{"formula": "P63/mmc Hf(0001) on P63/mmc Sc2O2S(0001)", "xc": "r²SCAN+rVV10 with HSE06 band edges", "remark": "this method failed a lab check: a barrier's change between two metals on one substrate", "Schottky barrier to the conduction band [eV]": 0.42, "Schottky barrier to the valence band [eV]": 2.83}
{"formula": "Cd (0001)/TiO2-ended cubic perovskite-type BaTiO3 (001) stack", "xc": "r²SCAN+rVV10 with HSE06 band edges", "Schottky barrier to the conduction band [eV]": 0.00}
{"formula": "Pm-3m SrMg(110) on I-42d ZnGeAs2(101)", "xc": "r²SCAN+rVV10 with HSE06 band edges", "remark": "this method failed a lab check: a barrier's change between two metals on one substrate", "Schottky barrier to the conduction band [eV]": 0.35, "Schottky barrier to the valence band [eV]": 0.68}
{"formula": "YNi5 contact to AlN (0001)", "xc": "r²SCAN with HSE06 band edges", "remark": "this method failed its lab check", "Schottky barrier to the conduction band [eV]": 2.77, "Schottky barrier to the valence band [eV]": 2.84}
{"formula": "VRh contact to α-Ga2O3 (11-20)", "xc": "r²SCAN with HSE06 band edges", "remark": "this method failed its lab check", "Schottky barrier to the conduction band [eV]": 0.91, "Schottky barrier to the valence band [eV]": 3.71}
{"formula": "ScPt contact to 4H-SiC (000-1)", "xc": "r²SCAN with HSE06 band edges", "remark": "this method failed its lab check", "Schottky barrier to the conduction band [eV]": 1.66, "Schottky barrier to the valence band [eV]": 1.47}
{"formula": "Pm-3n Mo3Ga(110) on Amm2 BaTiO3(010)", "xc": "r²SCAN+rVV10 with HSE06 band edges", "remark": "this method failed a lab check: a barrier's change between two metals on one substrate", "Schottky barrier to the conduction band [eV]": 0.11, "Schottky barrier to the valence band [eV]": 3.40}
{"formula": "Hf5Ga3 contact to CdZnTe2 (001)", "xc": "r²SCAN with HSE06 band edges", "remark": "this method failed its lab check", "Schottky barrier to the conduction band [eV]": 1.06, "Schottky barrier to the valence band [eV]": 0.41}
{"formula": "Zr_Ti at the C54-TiSi2(111)/Si(001) interface", "case": "1.12×10¹⁴ per cm²", "xc": "HSE06 hybrid DFT", "remark": "an idealized interface; the same calculation in r2SCAN failed its lab check", "electron barrier height [eV]": 0.47, "hole Schottky barrier height [eV]": 0.68}
{"formula": "amorphous Si0.8Dy0.2O1.9 on 4H-SiC", "xc": "r²SCAN with hybrid band edges", "remark": "a learned potential made the glass; this method failed a lab check: barrier for electrons; 4f levels left out", "conduction-band offset (Si0.8Dy0.2O1.9 minus 4H-SiC) [eV]": 2.249}
{"formula": "Ca0.8Ta0.2O1.11N0.12–GaN interface", "xc": "r²SCAN with hybrid band edges", "remark": "a learned potential made the glass; this method failed a lab check: barrier for electrons", "conduction-band offset (Ca0.8Ta0.2O1.11N0.12 minus GaN) [eV]": 1.045}
{"formula": "PtGe2 contact to diamond (111)", "xc": "r²SCAN with HSE06 band edges", "remark": "this method failed its lab check", "Schottky barrier to the conduction band [eV]": 4.46, "Schottky barrier to the valence band [eV]": 0.84}
{"formula": "Tl (10-10) [P63/mmc]/SnF4 (001) [I4/mmm] Schottky contact", "xc": "r²SCAN+rVV10 with HSE06 band edges", "remark": "this method failed a lab check: a barrier's change between two metals on one substrate", "Schottky barrier to the conduction band [eV]": -0.01, "Schottky barrier to the valence band [eV]": 5.55}
{"formula": "Ta (110)/orthorhombic perovskite-type LaInO3 (100) stack", "xc": "r²SCAN+rVV10 with HSE06 band edges", "Schottky barrier to the conduction band [eV]": 0.52}
{"formula": "RhGe on InAs(110)", "xc": "r²SCAN with HSE06 band edges", "remark": "this method failed a lab check: a barrier's change between two contacts on one III–V crystal; this method failed a lab check: a barrier's change between two nitrides or other such compounds on Si or Ge", "Schottky barrier to the conduction band [eV]": -0.38, "Schottky barrier to the valence band [eV]": 0.63}
{"formula": "TiN(001) on KBr(001) (rock salt structure)", "xc": "r²SCAN+rVV10 with HSE06 band edges", "Schottky barrier to the conduction band [eV]": 1.38}